First-principles data

Formula; Theory; Thermal expansion along c at 300 K by PBEsol [10⁻⁶/K]
α-terbium metaborate; PBEsol, quasi-harmonic to first order; 13.1